Computed values

Fe3Ge4 (C2/m), (010) surface, ending in Fe3Ge4 over Fe3Ge4 / r²SCAN / outer atoms move out from slab middle (Fe): -0.04 Å / outer atoms move out from slab middle (Ge): 0.04 Å
Sc3P(0 1 0) (#62), Sc-terminated, with ScP beneath / r²SCAN / outer atoms move out from slab middle (Sc): -0.16 Å